First-principles data

Task: estimate the DFT-PBEsol result for a neutral native germanium interstitial in magnesium germanium nitride [P3m1, #156] (biaxial ε_∥ = +1.6%, (0001) plane in the ordered lattice's basis, cell size 36 atoms, μ_i at pure-element values).
Answer: formation energy 4.5 eV

Task: estimate the PBEsol+D3(BJ) result for a neutral vacancy on the fluorine sublattice in cubic aluminium trifluoride (32-atom cell, Al-rich growth conditions) (remark: doubtful: it includes the strain energy of another functional's geometry).
Answer: formation energy 2.2 eV

Task: estimate the PET-MAD-S 1.6 (machine-learned potential) result for a neutral Mo vacancy (site 2 of 3) in WMo3STe7 [Pm] (48-atom cell, from the pure elements) (remark: doubtful: it includes the strain energy of another functional's geometry).
Answer: formation energy 2.1 eV

Task: estimate the AM05 result for a neutral vacancy on the aluminum sublattice in ordered Nb3Al0.5Ga0.5 [Pm-3, #200] (relative to the pure elements, supercell of 32 atoms) (remark: doubtful: it includes the strain energy of another functional's geometry).
Answer: formation energy 4.2 eV

Q: What does DFT (LDA) give for a neutral scandium-on-ruthenium antisite defect in ScRuP [P-62m, #189] (relative to the pure elements, supercell of 27 atoms) (remark: doubtful: it includes the strain energy of another functional's geometry)?
A: The formation energy is 0.4 eV.

Q: What does DFT-r2SCAN give for a neutral vacancy on the nitrogen sublattice (next to 4 Hf and 2 Zr) in ordered Hf0.5Zr0.5N [P-1, #2] (relative to the pure elements, supercell of 32 atoms) (remark: doubtful: it includes the strain energy of another functional's geometry)?
A: The formation energy is 3.5 eV.

Q: What does PET-MAD-S 1.6 (machine-learned potential) give for a neutral Nb vacancy (next to 4 C and 2 N) in Nb2CN [Pmm2] (32-atom cell, from the pure elements)?
A: The formation energy is 5.1 eV.

Q: What does DFT-PBE give for a neutral vacancy on the aluminum sublattice in Al2Cu [P-3m1, #164] (27-atom cell, Cu-rich growth conditions)?
A: The formation energy is 1.0 eV.